DFT results

We ran r²SCAN molecular dynamics on the recoil ejection of Hf from the surface of amino-functionalized m-HfO2(001) with bridging NH2 at 3.8 per nm² and bridging OH at 3.8 per nm² (kick along the outward normal to Hf, 5 Hf-O and 1 Hf-N bonds to the surface, 2.15 Å below the highest atom, 1.06 nm² cell at 0 K) (remark: not checked against measurements; may be off, as the trajectory didn't conserve energy well; it passes close to another atom) and found that its Eth for ejection of Hf as HfO(NH2)(OH) is 12.0 eV.

When the recoil ejection of SiF from the surface of Si(110) with one Si-H bond per outermost atom, of which 9.6 per nm² are converted to Si-F (1.25 nm² cell, 0 K, initial velocity along the outward normal given to the whole SiF unit, which is anchored by 3 Si-Si bonds and whose Si sits 1.34 Å below the top atom) is calculated with r²SCAN molecular dynamics (remark: this method missed its lab check on differences between elements' cohesive energies; the threshold for a recoil of one of its atoms alone could be quite different), the min. recoil energy required for ejection is 8.48 eV and the recoil threshold in units of the frozen-atom removal energy is 1.34.

When the recoil ejection of AlF from the surface of AlN(0001), with three F for every four top Al atoms (kick along the outward normal to the group AlF as a whole, which has 3 Al-N bonds to the surface and whose Al lies 1.67 Å below the highest atom, 1.00 nm² cell at 0 K) is calculated with r²SCAN molecular dynamics (remark: not checked against measurements; the threshold for a recoil of one of its atoms alone could be quite different), the min. recoil energy required for ejection is 13.0 eV and the recoil threshold in units of the frozen-atom removal energy is 1.37.

We ran r²SCAN molecular dynamics on the recoil ejection of TiCl3 from the surface of surface obtained by adding 16.8 Cl atoms per nm² to the bare (100) face of TiN (entire TiCl3 fragment knocked perpendicularly away from the surface, initially held by 3 Ti–Cl bonds with its Ti atom 1.69 Å lower than the highest atom, lateral cell area 0.71 nm², 0 K) (remark: not checked against measurements; may be off, as the trajectory didn't conserve energy well; the threshold for a recoil of one of its atoms alone could be quite different) and found that its min. recoil energy required for ejection is 2.53 eV and its recoil threshold in units of the frozen-atom removal energy is 0.89.

We ran r²SCAN molecular dynamics on the recoil ejection of GeBr from the surface of bare buckled-dimer Ge(100)-p(2×2) + Br (6.3 nm⁻²) (1.28 nm² cell, 0 K, initial velocity along the outward normal given to the whole GeBr unit, which is anchored by 3 Ge-Ge bonds and whose Ge sits 2.18 Å below the top atom) (remark: this method missed its lab check on differences between elements' cohesive energies; the threshold for a recoil of one of its atoms alone could be quite different) and found that its min. recoil energy required for ejection is 6.84 eV and its recoil threshold in units of the frozen-atom removal energy is 1.43.

When the recoil ejection of Mo from the surface of clean Mo(110) surface after addition of 4.8 S/nm² (out-of-plane outward kick to Mo, surface bonds 10 Mo-Mo and 1 Mo-S, 1.83 Å below the highest atom, 0.84 nm² cell, T 0 K) is calculated with r²SCAN molecular dynamics (remark: this method missed its lab check on differences between elements' cohesive energies; it probably has to squeeze past another atom), the min. recoil energy required for ejection is 7.56 eV and the recoil threshold in units of the frozen-atom removal energy is 1.06.

When the recoil ejection of Al from the surface of initially bare Al(110), then modified (added Br: 6.7 per nm²) (kick along the outward normal to the Al atom, which has 7 Al-Al and 2 Al-Br bonds to the surface and lies 2.24 Å below the highest atom, 0.90 nm² cell at 0 K) is calculated with r²SCAN molecular dynamics (remark: this method missed its lab check on differences between elements' cohesive energies; it passes close to another atom), the Eth for ejection of Al as AlBr2 is 9.29 eV.

We ran r²SCAN molecular dynamics on the recoil ejection of F from the surface of GaN(10-10), with one F on each top Ga and one H on each top N (kick along the outward normal to the F atom, which has 1 F-Ga bond to the surface and is outermost, 0.99 nm² cell at 0 K) (remark: not checked against measurements) and found that its min. recoil energy required for ejection is 5.93 eV and its recoil threshold in units of the frozen-atom removal energy is 1.04.

We ran r²SCAN molecular dynamics on the recoil ejection of Si from the surface of α-cristobalite SiO2(101) with 4.9 F per nm², then modified (O replaced by 2 F: 0.6 per nm²) (kick along the outward normal to the Si atom and not to its ligands, which has 2 Si-O and 2 Si-F bonds to the surface or its ligands and lies 1.00 Å below the highest atom, 1.63 nm² cell at 0 K) (remark: not checked against measurements; it passes close to another atom) and found that its Eth for ejection of Si as SiF2 is 19.8 eV.

When the recoil ejection of Br from the surface of clean Cu(110) surface after addition of 8.4 Br/nm² (bromine at the very top of the slab, attached through 2 Br–Cu bonds, recoiling perpendicularly outward, 0 K, 0.72 nm² cell) is calculated with r²SCAN molecular dynamics (remark: this method missed its lab check on differences between elements' cohesive energies; may be off, as the trajectory didn't conserve energy well; the fragment may still share charge with the slab where its flight was stopped), the min. recoil energy required for ejection is 3.28 eV and the recoil threshold in units of the frozen-atom removal energy is 1.11.

When the recoil ejection of AlF from the surface of fluorinated α-Al2O3 (1-102) with terminal and bridging F coverages of 8.2 and 8.2 nm⁻² (outward normal recoil direction for the entire AlF unit, held by 3 Al-O and 2 Al-F bonds to the surface, Al 1.57 Å below the uppermost atom, 1.22 nm² slab at 0 K) is calculated with r²SCAN molecular dynamics (remark: not checked against measurements; the fragment may still share charge with the slab where its flight was stopped; the threshold for a recoil of one of its atoms alone could be quite different), the min. recoil energy required for ejection is 15.2 eV and the recoil threshold in units of the frozen-atom removal energy is 1.37.